With SevenNet-0 (machine-learned potential), we obtain for Hf8C5 [R-3m] (-1% biaxial strain in the (0001) plane) an energy relative to the unstrained structure of 2.977 meV/atom and a mean in-plane normal stress in the tension-positive convention of -3.158 GPa.
With PET-OMAD-S (machine-learned potential), we obtain for rubidium platinum sulfide (Rb<sub>2</sub>PtS<sub>2</sub>) [Immm] ((001)-plane biaxial strain: -1.5%) an energy relative to the unstrained structure of 3.735 meV/atom and a mean in-plane normal stress in the tension-positive convention of -1.570 GPa.
With PET-OMat-S (machine-learned potential), we obtain for BiFe2O6Ti [R3] (+2.4% uniaxial strain along [1-100]) (remark: not the ground state) an energy relative to the unstrained structure of 3.059 meV/atom and a σ (uniaxial, tension positive) of 3.424 GPa.
With PET-OMat-S (machine-learned potential), we obtain for Fe2CoNi [I-4m2] (-1.2% uniaxial strain along [110]) an energy relative to the unstrained structure of 1.217 meV/atom and a σ (uniaxial, tension positive) of -2.877 GPa.